Simulation summary

compound; system; functional; remark; optical dielectric constant normal to the c-axis; ε_∞ parallel to c
wurtzite Al₀.₆₇Sc₀.₃₃N with Hf on 2.08% of the cation sites and C on 2.08% of the anion sites; zero pressure, one Al₃₁Sc₁₆HfCN₄₇ SQS; DFT-LDA; the same calculation in r2SCAN+rVV10 missed its lab check; 5.53; 5.88
wurtzite AlN with Lu on 8.33% of the cation sites; (0001) film at 0% biaxial strain, one quasi-random Al44Lu4N48 cell; r2SCAN+rVV10; this method missed its lab check; 4.42; 4.61
In-substituted wurtzite GaN (41.7% cation-site substitution); zero pressure, one Ga₂₈In₂₀N₄₈ SQS; DFT-LDA; the same calculation in r2SCAN+rVV10 missed its lab check; 6.86; 7.08
(Be, Sn)-codoped w-AlN with Be on 12.5% and Sn on 12.5% of cation sites; zero pressure, one Al₃₆Be₆Sn₆N₄₈ SQS; DFT-LDA; the same calculation in r2SCAN+rVV10 missed its lab check; 4.94; 5.24
wurtzite AlN with Mg on 8.33% of the cation sites and Ti on 8.33% of the cation sites; stress-free, one quasi-random Al40Mg4Ti4N48 cell; r²SCAN; the same calculation in r2SCAN+rVV10 missed its lab check; 4.56; 4.88
Sc-substituted wurtzite AlN (33.3% cation-site substitution); zero pressure, one Al₃₂Sc₁₆N₄₈ SQS; r²SCAN; the same calculation in r2SCAN+rVV10 missed its lab check; 4.95; 5.19
In-substituted wurtzite Ga₀.₇₅Sc₀.₂₅N (2.08% cation-site substitution); zero pressure, one Ga₃₅Sc₁₂InN₄₈ SQS; r²SCAN; the same calculation in r2SCAN+rVV10 missed its lab check; 5.69; 5.85
wz-AlN containing Mg and Hf at overall cation-site fractions of 25% and 25%, with both dopants limited to every other (0001) cation layer; σ = 0, Al₂₄Mg₁₂Hf₁₂N₄₈ supercell; HSE; the same calculation in r2SCAN+rVV10 missed its lab check; 4.87; 5.08
wurtzite AlN with Li on 16.7% of the cation sites and Ta on 16.7% of the cation sites; stress-free, one quasi-random Al32Li8Ta8N48 cell; r²SCAN; the same calculation in r2SCAN+rVV10 missed its lab check; 5.21; 5.66
wurtzite Al0.67Sc0.33N with Zn on 12.5% of the cation sites and compensating vacancies on 4.17% of the N sites; stress-free, one quasi-random Al26Sc16Zn6N46 cell; r²SCAN; the same calculation in r2SCAN+rVV10 missed its lab check; 5.23; 5.57
(Ca, Hf)-codoped w-AlN with Ca on 8.33% and Hf on 8.33% of cation sites; (0001) film, -3% epitaxial strain, one Al₄₀Ca₄Hf₄N₄₈ SQS supercell; DFT-LDA; the same calculation in r2SCAN+rVV10 missed its lab check; 4.94; 5.22
GaN in the B4 (wurtzite) structure; (0001) thin film under -1% biaxial strain; r²SCAN; the same calculation in r2SCAN+rVV10 missed its lab check; 5.29; 5.54
wurtzite AlN with Mg on 16.7% of the cation sites and Zr on 16.7% of the cation sites; (0001) film at +2% biaxial strain, one quasi-random Al32Mg8Zr8N48 cell; r2SCAN+rVV10; this method missed its lab check; 4.97; 5.20
AlN in the B4 (wurtzite) structure; (0001) thin film under 0% biaxial strain; GGA-PBEsol; the same calculation in r2SCAN+rVV10 missed its lab check; 4.54; 4.77
wurtzite AlN with Gd on 8.33% of the cation sites; (0001) film at -3% biaxial strain, one quasi-random Al44Gd4N48 cell; r2SCAN+rVV10; this method missed its lab check; 4.49; 4.71
Fe-substituted wurtzite AlN (4.17% cation-site substitution); zero pressure, one Al₄₆Fe₂N₄₈ SQS; r2SCAN+rVV10; this method missed its lab check; 4.38; 4.59
Gd-substituted wurtzite GaN (16.7% cation-site substitution); (0001) film, -2% epitaxial strain, one Ga₄₀Gd₈N₄₈ SQS supercell; r2SCAN+rVV10; this method missed its lab check; 5.79; 6.01
(Zn, Hf)-codoped w-AlN with Zn on 16.7% and Hf on 16.7% of cation sites; (0001) film, +1% epitaxial strain, one Al₃₂Zn₈Hf₈N₄₈ SQS supercell; GGA-PBEsol; the same calculation in r2SCAN+rVV10 missed its lab check; 5.55; 5.84
(Sr, Sn)-codoped w-AlN with Sr on 8.33% and Sn on 8.33% of cation sites; zero pressure, one Al₄₀Sr₄Sn₄N₄₈ SQS; r2SCAN+rVV10; this method missed its lab check; 4.67; 4.85
In-substituted wurtzite GaN (50% cation-site substitution); zero pressure, one Ga₂₄In₂₄N₄₈ SQS; GGA-PBEsol; "the same calculation in r2SCAN+rVV10 missed its lab check; the gap is narrow, which makes responses unsure"; 7.72; 7.93
In-substituted wurtzite Al₀.₇₅Sc₀.₂₅N (2.08% cation-site substitution); zero pressure, one Al₃₅Sc₁₂InN₄₈ SQS; HSE; the same calculation in r2SCAN+rVV10 missed its lab check; 4.64; 4.84
wurtzite GaN with Mg on 6.25% of the cation sites and compensating vacancies on 2.08% of the N sites; stress-free, one quasi-random Ga45Mg3N47 cell; r2SCAN+rVV10; this method missed its lab check; 5.53; 5.77
B-substituted wurtzite AlN (16.7% cation-site substitution); (0001) film, +1% epitaxial strain, one Al₄₀B₈N₄₈ SQS supercell; DFT-LDA; the same calculation in r2SCAN+rVV10 missed its lab check; 4.63; 4.80
(Mg, Mo)-codoped w-GaN with Mg on 25% and Mo on 8.33% of cation sites; zero pressure, one Ga₃₂Mg₁₂Mo₄N₄₈ SQS; HSE; the same calculation in r2SCAN+rVV10 missed its lab check; 5.42; 5.59
(Zn, Hf)-codoped w-Al₀.₆₇Sc₀.₃₃N with Zn on 2.08% and Hf on 2.08% of cation sites; zero pressure, one Al₃₀Sc₁₆HfZnN₄₈ SQS; DFT-LDA; the same calculation in r2SCAN+rVV10 missed its lab check; 5.46; 5.80
(Li, Si)-codoped w-AlN with Li on 8.33% and Si on 16.7% of cation sites; zero pressure, one Al₃₆Si₈Li₄N₄₈ SQS; DFT-LDA; the same calculation in r2SCAN+rVV10 missed its lab check; 4.50; 4.70
wurtzite AlN with Gd on 41.7% of the cation sites; stress-free, one quasi-random Al28Gd20N48 cell; DFT-LDA; the same calculation in r2SCAN+rVV10 missed its lab check; 6.20; 6.23
(Mg, Zr)-codoped w-GaN with Mg on 16.7% and Zr on 16.7% of cation sites; zero pressure, one Ga₃₂Mg₈Zr₈N₄₈ SQS; GGA-PBEsol; the same calculation in r2SCAN+rVV10 missed its lab check; 6.28; 6.49
(Zn, Sn)-codoped w-AlN with Zn on 4.17% and Sn on 4.17% of cation sites; zero pressure, one Al₄₄Zn₂Sn₂N₄₈ SQS; r²SCAN; the same calculation in r2SCAN+rVV10 missed its lab check; 4.35; 4.55
Be-substituted wurtzite ZnO (8.33% cation-site substitution); (0001) film, -1% epitaxial strain, one Zn₄₄Be₄O₄₈ SQS supercell; GGA-PBEsol; the same calculation in r2SCAN+rVV10 missed its lab check; 4.82; 4.95
Be-substituted wurtzite ZnO (25% cation-site substitution); (0001) film, +2% epitaxial strain, one Zn₃₆Be₁₂O₄₈ SQS supercell; DFT-LDA; the same calculation in r2SCAN+rVV10 missed its lab check; 4.25; 4.30
wurtzite GaN with B on 8.33% of the cation sites; (0001) film at +3% biaxial strain, one quasi-random Ga44B4N48 cell; DFT-LDA; the same calculation in r2SCAN+rVV10 missed its lab check; 5.93; 5.86